revTPSS predicts that Pb2HfZrO6 in P4/mmm has a calculated band gap Eg of 2.40 eV.
HSE06@PBE predicts that wurtzite-stannite Ag2S4SnZn has a calculated band gap Eg of 1.38 eV.
GGA-PBEsol gives CGe2Pb9 in P3m1, no. 156 a calculated band gap Eg of 0.00 eV.
HSE06@PBE gives a nanosheet of ordered W0.5Mo0.5S2 a calculated band gap Eg of 2.37 eV.
HSE06@PBE predicts that wurtzite CdS in P63mc (-0.8% biaxial strain in the (0001) plane) has a calculated band gap Eg of 1.98 eV. Experimentally, unstrained CdS (wurtzite, P63mc) has a band gap of 2.42 eV (at Γ).
HSE06@PBE predicts that PbAl2HfO6 in Imm2 (-3% biaxial strain in the (010) plane) has a calculated band gap Eg of 4.45 eV.
HSE06@PBE predicts that GaNbO6Pb2 in P4/mmm, no. 123 ((100) biaxial strain, ε∥ = +1%, ε⊥ = 0) has a calculated band gap Eg of 2.82 eV.
WC gives CSiSnTa in P3m1, no. 156 (under an applied pressure of 15 GPa) a calculated band gap Eg of 0.00 eV.